Computed values

## amorphous In-Ga-Zn oxide (In:Ga:Zn = 2:1:3), O atom (bonded to 1 In and 3 Zn; to 1 In and 4 Zn without the defect; 3.96 Å from the defect) at an O vacancy (charge +2; the missing O was bonded to 1 Ga and 3 Zn; nearest metals Zn at 2.2 Å, Ga at 2.2 Å, Zn at 2.2 Å, Zn at 2.6 Å and Ga at 3.2 Å)
HSE06 on r2SCAN geometries results
remark: such values missed their lab check; a learned potential made the glass; includes a lasting rearrangement of the glass
electric quadrupole coupling constant C_Q of the O-17 nucleus: 2.10 MHz

## non-crystalline In–Ga–Zn oxide with [In]:[Ga]:[Zn] = 2:1:2, O atom (neighbours Zn at 1.95 Å (which has 4 O), Ga at 2.02 Å (4 O), In at 2.18 Å (5 O), Zn at 2.23 Å (4 O); 2.81 Å from the defect) at an O vacancy holding one H (charge +1; as H on metal; the missing O was bonded to 1 Ga and 3 Zn; nearest metals Zn at 2.0 Å, Zn at 2.2 Å, Ga at 2.3 Å, Zn at 2.7 Å and Zn at 3.3 Å)
LAK on r2SCAN geometries results
remark: such values missed their lab check; a learned potential made the glass
electric quadrupole coupling constant C_Q of the O-17 nucleus: 3.75 MHz
EFG asymmetry parameter η: 0.70

## non-crystalline Ga-Zn oxide of metal composition Ga:Zn = 5:1, O atom (neighbours Ga at 1.83 Å (which has 4 O), Ga at 1.92 Å (4 O), Ga at 1.96 Å (5 O), Zn at 2.39 Å (5 O); 3.71 Å from the defect) at an O vacancy (charge +2; the missing O was bonded to 3 Ga; nearest metals Ga at 1.9 Å, Ga at 2.6 Å, Ga at 2.8 Å, Ga at 3.0 Å and Ga at 3.0 Å)
r²SCAN results
remark: such values missed their lab check; a learned potential made the glass; includes a lasting rearrangement of the glass; the sign means little, as η is near 1
electric quadrupole coupling constant C_Q of the O-17 nucleus: 3.31 MHz
EFG asymmetry parameter η: 0.99

## non-crystalline In–Ga–Zn oxide with [In]:[Ga]:[Zn] = 1:4:1, O atom (bonded to 2 In, 1 Ga and 1 Zn at 1.85 to 2.15 Å), defect-free, melt-quenched sample 3
LAK on r2SCAN geometries results
remark: such values missed their lab check; a learned potential made the glass
electric quadrupole coupling constant C_Q of the O-17 nucleus: -1.62 MHz

## non-crystalline Ga-Zn oxide of metal composition Ga:Zn = 1:1, O atom (bonded to 1 Ga and 3 Zn at 1.88 to 2.09 Å), defect-free, melt-quenched sample 6
LAK on r2SCAN geometries results
remark: such values missed their lab check; a learned potential made the glass
electric quadrupole coupling constant C_Q of the O-17 nucleus: -2.58 MHz

## amorphous In-Ga-Zn oxide (In:Ga:Zn = 3:2:1), O atom (bonded to 3 Ga; to 1 In and 2 Ga without the defect; 1.95 Å from the defect) at interstitial H (charge -1; as a hydroxyl; nearest metals Ga at 2.4 Å, Ga at 2.5 Å, In at 2.6 Å, In at 2.9 Å and Ga at 3.3 Å)
HSE06 on r2SCAN geometries results
remark: such values missed their lab check; a learned potential made the glass; metals trap two of the electrons, and in HSE06 such forms are almost never as stable as charge +1
electric quadrupole coupling constant C_Q of the O-17 nucleus: 3.89 MHz

## non-crystalline In–Ga–Zn oxide with [In]:[Ga]:[Zn] = 2:3:1, O atom (bonded to 1 In and 1 Ga; 2.59 Å from the defect) at an O vacancy with one H 2.5 Å away (charge -1; as H on metal; the missing O was bonded to 2 Ga and 1 Zn; the metals nearest to the vacant site are Ga at 1.4 Å, Zn at 1.6 Å, Ga at 2.9 Å, Ga at 3.4 Å and Zn at 3.4 Å)
r²SCAN results
remark: such values missed their lab check; a learned potential made the glass; metals trap two of the electrons, and in HSE06 such forms are almost never as stable as charge +1
electric quadrupole coupling constant C_Q of the O-17 nucleus: -6.41 MHz
EFG asymmetry parameter η: 0.73

## non-crystalline In–Ga–Zn oxide with [In]:[Ga]:[Zn] = 1:1:4, O atom (bonded to 1 In and 3 Zn; 3.44 Å from the defect) at an O vacancy (charge 0; the missing O was bonded to 4 Zn; nearest metals Zn at 1.6 Å, Zn at 1.9 Å, Zn at 1.9 Å, Zn at 3.0 Å and In at 3.6 Å)
r²SCAN results
remark: such values missed their lab check; a learned potential made the glass; the sign means little, as η is near 1
electric quadrupole coupling constant C_Q of the O-17 nucleus: 2.66 MHz
EFG asymmetry parameter η: 0.94